At the r²SCAN+rVV10 level, an isolated slab with 8 metal-atom layers built from bulk P42/nmc HfO2 in the (101) orientation (Miller indices referred to a 3.6 × 3.6 × 5.2 Å cell, clean surface) (remark: not checked against measurements) shows a mean cation–O bond length for 3-coordinate O at the surface of 2.22 Å, an avg. Bader charge of surface O (CN = 3) of -1.34 e, a mean cation–O bond length for 4-coordinate O at the surface of 2.19 Å and an avg. Bader charge of surface O (CN = 4) of -1.33 e.